Cd2Sn2AsSb3 in C2, neutral He interstitial, 32-atom cell, from the pure elements by PBEsol -> defect formation energy 0.40 eV
H$_3$CuZnO$_3$Cl in P2$_1$/m, no. 11 by PBEsol+U -> theoretical widest gap near the Fermi level 1.553 eV, theoretical gap between filled and empty levels 1.553 eV